Q: What does r2SCAN+rVV10 give for intermetallic ScZrBi (space group I4/mmm)?
A: The density is 7.97 g/cc, the E_compound − E_competing phases is 5 meV per atom, the cohesive energy is 4.84 eV per atom and the density of states at the Fermi energy is 1.03 per eV per atom.

Q: What does r2SCAN+rVV10 give for RbMgSbO4·6H2O (space group Pmn21)?
A: The cell volume per atom is 10.1 Å3/atom.

Q: What does r2SCAN+rVV10 give for the (10-4) face of Sr4Cu2O7 (strontium copper oxide) (space group P21/c)?
A: The surface energy γ is 1.08 J/m2.

Task: estimate the r2SCAN+rVV10 result for BiSb3Te6 (space group R3m).
Answer: total magnetic moment per atom 0.00 Bohr magnetons per atom

Q: What does r2SCAN+U give for Fe4(P4O13)(PO4)(P2O7) (space group P-1) (remark: the magnetic order is undecided)?
A: The total magnetic moment per atom is 0.14 Bohr magnetons per atom.

Q: What does r2SCAN give for intermetallic La3Cu2 (20-1) (space group C2/m)?
A: The surface energy γ is 0.74 J/m2.

Task: estimate the r2SCAN result for TaVC (tantalum vanadium carbide) (space group P3m1).
Answer: cell volume per atom 12.4 Å3/atom

Q: What does HSE06+D3 give for γ′-gallium selenide?
A: The ΔHf is -0.67 eV per atom.
In experiments on GaSe (phase not stated), the formation enthalpy is -38.5 kcal/mol, or -0.835 eV/atom (298 K).

Task: estimate the DD-r2SCANH with spin-orbit coupling result for CaLu2O4 (space group Pnma).
Answer: calculated band gap 6.43 eV

Task: estimate the HSE06+D3 result for AgCuZnSiTe4 (space group I-4).
Answer: calculated direct gap Eg^dir 1.13 eV, density 5.97 g/cc and E_compound − E_competing phases 23 meV per atom

Task: estimate the r2SCAN result for trirutile iron tellurate (211).
Answer: surface energy γ 1.16 J/m2

Task: estimate the Meep, on r2SCAN result for YIr2Si2 (yttrium iridium silicide) (space group I4/mmm).
Answer: wire grid polarizer contrast ratio at 193 nm 25.2 dB and wire-grid polarizer transmittance at 193 nm 29 %

Task: estimate the PBEsol result for the (001) surface of alpha-WB (space group I41/amd).
Answer: electron work function 4.71 eV

Task: estimate the r2SCAN result for LiNb2O5 (lithium niobium oxide) (space group P-1).
Answer: shear elastic modulus 61 GPa and modulus of elasticity in tension 155 GPa

Q: What does a thermal average over PBEsol's bands (fitted to HSE06's) give for AgCd2AlTe4 (silver cadmium aluminum telluride) (space group I-42m)?
A: The n-type conductivity effective mass from HSE06 bands is 0.133 m_0.

Q: What does PBEsol give for LiPtGe (lithium platinum germanide) (space group Pnma)?
A: The cell volume per atom is 15.9 Å3/atom.

Task: estimate the r2SCAN result for the (001) face of Sr2Nb5O9 (strontium niobium oxide) (space group P4/mmm).
Answer: surface energy γ 1.16 J/m2

Q: What does a learned potential, harmonic, on a structure that the potential relaxed and DFT didn't give for Ce3SbAs2 (space group Immm) (element: Sb)?
A: The frequency of the softest zone-centre optic mode with a machine-learning interatomic potential (negative when imaginary) is 76 cm-1, the highest zone-centre mode wavenumber from an ML force field neglecting LO/TO splitting is 177 cm-1, the lowest cell-doubling zone-boundary phonon frequency (MLIP, imaginary modes shown as negative) is 48 cm-1, the frequency of the most unstable phonon mode with a machine-learned interatomic potential (negative, or 0 if all modes are stable) is 0 cm-1, the highest phonon frequency from a machine-learned interatomic potential is 191 cm-1 and the average phonon frequency from a machine-learning interatomic potential is 124 cm-1.

Task: estimate the r2SCAN result for intermetallic Zr4NiCu (211) (space group I422) (no spin).
Answer: surface energy γ 1.78 J/m2

Q: What does r2SCAN+rVV10 give for α-iron (110)?
A: The surface energy γ is 2.84 J/m2.
In the lab, Fe (Im-3m) shows a mean surface energy of 2 J/m² (rounded value).

Task: estimate the r2SCAN result for the (10-10) face of Nb4GaC3 (niobium gallium carbide) (space group P63/mmc).
Answer: surface energy γ 2.21 J/m2

Task: estimate the r2SCAN+U result for AgTiF6 (silver titanium fluoride) (space group P-1).
Answer: ΔHf -2.75 eV per atom

Q: What does rev-vdW-DF2 give for magnesium cyanamide (MgCN2) (space group R-3m)?
A: The total magnetic moment per atom is 0.00 Bohr magnetons per atom.

Q: What does r2SCAN+rVV10 give for intermetallic Ta5W (101) (space group C2/m)?
A: The surface energy γ is 3.03 J/m2.

Task: estimate the r2SCAN result for Zn3GaAlO6 (zinc gallium aluminum oxide) (space group R3m).
Answer: cell volume per atom 10.7 Å3/atom

Q: What does r2SCAN give for pyrochlore calcium pyrotantalate (100)?
A: The surface energy γ is 1.66 J/m2.

Task: estimate the r2SCAN result for the (110) surface of chalcopyrite CuGaS2 (space group I-42d).
Answer: surface energy γ 0.54 J/m2

Task: estimate the r2SCAN+rVV10 result for La2ReO5 (lanthanum rhenium oxide) (space group I4/m).
Answer: ΔHf -3.11 eV per atom

Task: estimate the r2SCAN result for intermetallic MoZn3 (space group Pm-3m) (temperature: 300) (remark: without scattering by electrons; metallic, and in good metals electrons carry most of the heat; the lattice part leaves out scattering by electrons, so may be too high).
Answer: r2SCAN Boltzmann-transport lattice thermal conductivity κl along the best-conducting direction at 300 K 15.78 W/(m K), Tr(κL)/3 of the isotopically pure material at 300 K (BTE, r2SCAN functional) 18.98 W/(m K), lattice thermal conductivity κa at 300 K from r2SCAN BTE calculations 15.78 W/(m K), lattice thermal conductivity along the b axis at 300 K (BTE, r2SCAN) 15.78 W/(m K) and κL along c at 300 K (r2SCAN-BTE) 15.78 W/(m K)

Q: What does G0W0 from PBEsol give for Ca4S3 (calcium sulfide) (space group R-3m) (start: PBEsol)?
A: The G0W0 quasiparticle weight at the Fermi level (PBEsol starting point) is 0.613, the G0W0 band narrowing at the Fermi level (PBEsol starting point) is -30 % and the PBEsol+G0W0 occupied QP bandwidth is 2.22 eV.

Q: What does r2SCAN+rVV10 give for the (310) surface of KPbPS4 (space group Pnma)?
A: The surface energy γ is 0.29 J/m2.

Task: estimate the r2SCAN result for ThRhCd2 (space group Cmcm).
Answer: total magnetic moment per atom 0.00 Bohr magnetons per atom